First-principles data

Compound  Space group  Theory  Remark  ΔH_mix relative to MgHg2S3 (Cm) and MgHg2Se3 (Cm) [meV/atom]
MgHg2Se2S  P1  optB88-vdW  doubtful: it includes the strain energy of another functional's geometry  -0.405